4H-silicon carbide, Sn_C, 4H host, defect with net charge +2 on the hexagonal carbon lattice site / r²SCAN (remark: rough, as its electronic state depends on the k-points) / off-centre shift of tin relative to the lattice site 0.07 Å